Simulation summary

Crystal & Symmetry & System & Functional & Remark & Computed minimum vertical band gap [eV] & measured \\
\hline
ordered In0.2Ga0.4Al0.4As & I-4m2, no. 119 & - & HSE06 & - & 1.508 & - \\
SrPtWO6 & P312 & on the lattice of BaPtWO6 & HISS & - & 4.213 & - \\
CsSrH2F & P4/mmm & +1% biaxial strain in the (001) plane & MN15 & - & 5.137 & - \\
KSe (dipotassium diselenide) & P6_3/mmc, no. 194 & with the lattice vectors of KTe & HSE06 & - & 1.852 & - \\
Nb2O5 & C2/m & +3% uniaxial strain along [001] & MS-B86bl & doubtful: it relaxed to a cell whose proportions differ from the given one's by over 8% & 3.029 & unstrained Nb2O5 (orthorhombic, Pbam): band gap 3.5 eV \\
ordered Mg1.5Hg0.5PbS3 & P3m1, no. 156 & - & optB86b-vdW & - & 1.319 & - \\
ordered Rb0.5Cs0.5Br & R-3m, no. 166 & - & LDA & - & 4.180 & - \\
CsCl2 & I4/mmm, no. 139 & - & HSE06 & - & 3.375 & - \\
Ca3Ga2O6 & I4/mmm, no. 139 & - & GW (G0W0@PBEsol) & - & 4.239 & - \\
InAl2As3 & Imm2 & -2.4% biaxial strain in the (001) plane & HSE12 & - & 2.266 & - \\
HgSc2SeTe3 & P1 & - & revM06 & - & 3.725 & - \\
Y5InN6 & P2/m, no. 10 & - & HSE06 & - & 1.620 & - \\